DFT results

According to HSE06 ΔSCF on r²SCAN+rVV10 geometries, a surface Mg atom (bonded to 5 O, and to Cl of the adsorbate; level with the adsorbate-free surface's top heavy atom) beside the adsorbed product of the step Si2Cl6 → SiCl3* + SiCl3* (SiCl3 = trichlorosilyl) on bare MgO(100) (coverage 0.71 per nm²) (remark: its lab check passed, but had no case like this; the product may have lower forms) has an EB(Mg 2p3/2) − EB(substrate Mg 2p3/2) of 0.95 eV.